{"compound": "Si", "system": "(Cr_i–Au_Si) defect complex, charge -1, spin 2, about Cs symmetry, nucleus: Si with 4 Si at 2.36 Å, 6.08 Å from the atom with the most spin, mean of 2 alike", "method": "PBEsol on HSE06 geometries", "remark": "not a gapped ground state in this method; sensitive to the k-mesh; the isotropic part lacks core polarization", "isotropic ²⁹Si hyperfine coupling a [MHz]": 0.94, "axial ²⁹Si hyperfine coupling b (A∥ = a + 2b) [MHz]": 0.47}